DFT results

cubic MgYPt2 (Fm-3m), neutral Y-on-Pt antisite defect (Y_Pt), 32-atom cell, from the pure elements by HSE06 (remark: doubtful: it includes the strain energy of another functional's geometry) -> defect formation energy 2.37 eV
tetragonal La2AgZn4Ge3 (P-4m2), neutral Zn vacancy (V_Zn) (site 3 of 3), 30-atom cell, from the pure elements by r²SCAN -> defect formation energy 0.65 eV
trigonal ordered In0.875Ga0.125Te0.375Se0.625 (P3m1), neutral Se vacancy (V_Se) (site 2 of 5), 48-atom cell, from the pure elements by SOGGA11 (remark: doubtful: it includes the strain energy of another functional's geometry) -> defect formation energy 1.78 eV
Mg2Pb2Se3Te (P1), neutral Se interstitial, 32-atom cell, from the pure elements by r²SCAN -> defect formation energy 0.04 eV
Y2Ni4CuAs3 (P-4m2), neutral Ni-on-As antisite (5-fold site), 30-atom cell, from the pure elements by HSE06 (remark: doubtful: it includes the strain energy of another functional's geometry) -> defect formation energy 3.28 eV
tetragonal ordered Ba0.0625Sr0.9375 (P4/mmm), neutral Sr vacancy (V_Sr) (site 1 of 7), 32-atom cell, Sr-rich by optB88-vdW (remark: doubtful: it includes the strain energy of another functional's geometry) -> defect formation energy 1.10 eV
Hf3Ti7Ga3Sb3 (P-62m), neutral Ti-on-Sb antisite, 32-atom cell, from the pure elements by HSE06 (remark: doubtful: it includes the strain energy of another functional's geometry) -> defect formation energy 2.25 eV
rhombohedral Zn7S6Se (R3m), neutral Zn vacancy (V_Zn) (site 2 of 7), 42-atom cell, from the pure elements by PBEsol -> defect formation energy 3.94 eV
AuSbS2 (P-1), neutral S vacancy (site 1 of 2), 32-atom cell, from the pure elements by r2SCAN+D3(BJ)-ATM -> defect formation energy 1.66 eV
Ga3Al5N7As (Cm), neutral Ga vacancy (site 1 of 3), 32-atom cell, from the pure elements by LDA (remark: doubtful: it includes the strain energy of another functional's geometry) -> defect formation energy 1.66 eV
tetragonal Hf3Zr2VN6 (P4mm), neutral N vacancy (Vac_N) (site 4 of 6), 48-atom cell, from the pure elements by PET-OMat-S (machine-learned potential) (remark: not the ground state) -> defect formation energy 3.27 eV
orthorhombic dicalcium plumbide (Ca2Pb) (Pnma), neutral Cu interstitial (Cu_i), 24-atom cell, Pb-rich by PBEsol+D3(BJ) (remark: doubtful: it includes the strain energy of another functional's geometry) -> defect formation energy 1.08 eV
rhombohedral Y5Hf3N8 (R-3m), neutral Hf interstitial (Hf_i), 32-atom cell, from the pure elements by TM (remark: doubtful: it includes the strain energy of another functional's geometry) -> defect formation energy 11.38 eV
orthorhombic ordered PtGe0.5Si0.5 (Pmc2_1), neutral Si vacancy (V_Si) (site 1 of 2), 32-atom cell, from the pure elements by PBEsol -> defect formation energy 1.43 eV
hexagonal VW2CN2 (P-6m2), neutral vanadium vacancy (Vac_V), 24-atom cell, from the pure elements by HSE06 (remark: doubtful: it includes the strain energy of another functional's geometry) -> defect formation energy 2.96 eV
monoclinic ordered In0.25Al0.75P0.75As0.25 (C2), neutral In vacancy (V_In), 48-atom cell, from the pure elements by r2SCAN+D4 (remark: doubtful: it includes the strain energy of another functional's geometry) -> defect formation energy 3.65 eV
Cd5Hg3Se6Te2 (P1), neutral Cd vacancy (site 4 of 5), 32-atom cell, from the pure elements by PBEsol -> defect formation energy 2.67 eV
Sc4SeS2 (R-3m), neutral Sc vacancy (3-fold site), 28-atom cell, from the pure elements by r2SCAN+SOC -> defect formation energy 2.27 eV
rhombohedral In4Ga3Sb7 (R3), neutral Sb interstitial (Sb_i), 28-atom cell, from the pure elements by MS-PBEl (remark: doubtful: it includes the strain energy of another functional's geometry) -> defect formation energy 2.75 eV
trigonal SnGe10Si (P3m1), neutral Ge-on-Sn antisite defect (Ge_Sn), 48-atom cell, from the pure elements by r2SCAN+rVV10 -> defect formation energy -0.29 eV
trigonal In4N2PAs (P3m1), neutral In vacancy (V_In) (next to 3 N), 32-atom cell, from the pure elements by r²SCAN -> defect formation energy 4.45 eV
Fe15Ni (Pm-3m), neutral Fe vacancy (site 4 of 4), 32-atom cell, Ni-rich by PET-OMat-S (machine-learned potential) -> defect formation energy 2.12 eV
AgCuAl4 (P3m1), neutral Ag-on-Al antisite (site 4 of 4), 24-atom cell, from the pure elements by LDA (remark: doubtful: it includes the strain energy of another functional's geometry) -> defect formation energy -0.01 eV
trigonal Mg2Zr4CN (P-3m1), neutral N vacancy (V_N), 32-atom cell, from the pure elements by PET-OMAD-S (machine-learned potential) -> defect formation energy 4.43 eV